| Formula | Symmetry | Functional | Remark | Result |
|---|---|---|---|---|
| Bi2Ag4Sr | R-3m | r2SCAN | - | resistivity times mean free path along worst axis 60.3 ×10⁻¹⁶ Ω m² |
| PdNiTaTi | P4mm | r2SCAN | metallic, and in good metals electrons carry most of the heat | bulk over shear modulus 2.39; longitudinal sound speed 5.19 km/s; transverse sound speed 2.69 km/s; mean sound speed 3.01 km/s; Debye temperature 364 K; minimum lattice thermal conductivity 0.97 W/(m K) |
| Na4AgVCl8 | Cmmm | r²SCAN+U+rVV10 | - | mean Bader charge (Na) 0.88 e; mean Bader charge (Ag) 0.61 e; mean Bader charge (V) 1.77 e; mean Bader charge (Cl) -0.74 e |
| SnNi2Sc2 | Cmmm | r2SCAN | - | nearest neighbours (Ni–Ni) 2.43 Å; nearest neighbours (Ni–Sn) 2.62 Å; nearest neighbours (Sc–Ni) 2.67 Å |